Calculated properties

With r2SCAN, we obtain for the (011) surface plane of orthorhombic La3HgO (space group Imma) a vacuum work function of 3.10 eV. With r2SCAN, we obtain for the (212) surface plane of orthorhombic ScRhGa3 (space group Pnma) a vacuum work function of 4.05 eV. Calculations on NaAlSnSe4 (space group I-4) with HSE06 yield a calculated band gap Eg of 3.11 eV. Calculations on the (121) surface plane of olivine-type Mg2SiSe4 with r2SCAN+rVV10 yield a surface formation energy of 0.55 J/m². With r2SCAN+U+rVV10, we obtain for tetragonal BaNd2CuO5 (space group P4/mbm) (remark: 4f moments left out; the magnetic order is undecided) a largest site-resolved magnetic moment of 0.63 Bohr magnetons, a μ0M of 0.09 T and a FM stabilisation energy against the most favourable competing order of 0.0 meV per magnetic atom. With Meep, on r2SCAN+rVV10 with the gap of HSE06, we obtain for K3TiSe3 (space group P21/c) (gap: HSE06, wavelength: 193, period: 100, width: 30, height: 150) a wire-grid polarizer extinction ratio at 193 nm of 27.7 dB and a WGP transmittance at 193 nm of 32 %. With Boltzmann equation in r2SCAN+U, we obtain for triclinic BiNiO(AsO4) (space group P-1) a coherence fraction κC/κL at 300 K (r2SCAN+U, BTE) of 4.91 % and a mode-averaged phonon linewidth normalized by frequency at 300 K in r2SCAN with a Hubbard U correction of 1.9 %. With r2SCAN+U, with HSE06's ε∞, we obtain for monoclinic Gd2MoO6 a highest zone-centre vibrational frequency including the LO shift of 880 cm-1 and a static birefringence of 0.996. Calculations on orthorhombic zinc tin nitride (space group Pna2_1) with r2SCAN yield a mass density of 6.54 g/cm3, an energy relative to competing phases of -71 meV atom⁻¹ and an atomisation energy per atom of 3.67 eV atom⁻¹. Calculations on trigonal HgBi2 (space group P-3m1) with r2SCAN yield a formation energy from the elements of 0.05 eV atom⁻¹. Calculations on rhombohedral Hf4N3 (space group R3m) with G0W0 from r2SCAN yield an excited-electron lifetime at 2 eV from one-shot GW of 7.5 fs, a hot-electron inelastic mean free path at 2 eV calculated with G0W0 of 2.95 nm, a hot-electron inelastic mean free path at 5 eV calculated with G0W0 of 0.8 nm, a τh at 2 eV (G₀W₀) of 2.6 fs and a hot-hole inelastic mean free path λh at 2 eV from one-shot GW of 0.9 nm. Calculations on orthorhombic ZrPd (space group Cmcm) with PBEsol, harmonic yield a softest optical mode frequency at q = 0 in GGA-PBEsol (negative if unstable) of 106 cm-1, a highest zone-centre vibrational frequency in PBEsol neglecting LO–TO splitting of 185 cm-1, a lowest cell-doubling zone-boundary phonon frequency from PBEsol (imaginary frequencies given as negative) of -31 cm-1, a PBEsol minimum phonon frequency ω_min (negative if imaginary, otherwise set to 0) of -31 cm-1 and an upper edge of the PBEsol phonon spectrum of 207 cm-1. Calculations on tetragonal Na2HgGeTe4 (space group I-4) with HSEsol yield a V/N of 35.1 Å^3/atom. Calculations on monoclinic Ti2VO4 (space group C2/m) (temperature: 300) with Boltzmann equation in r2SCAN+U yield a mean fractional linewidth ⟨Γ/ω⟩ at T = 300 K from the r2SCAN+U phonon Boltzmann equation of 0.90 % and a coherence fraction κC/κL at 300 K (r2SCAN+U, BTE) of 1.00 %. Calculations on rhombohedral CdIrF6 (space group R-3) with r2SCAN yield a calculated band gap Eg of 0.47 eV. With r2SCAN, we obtain for monoclinic LaTaN3 (space group P2_1/c) a mass density of 8.79 g/cm3, an energy relative to competing phases of 59 meV atom⁻¹ and an atomisation energy per atom of 6.62 eV atom⁻¹.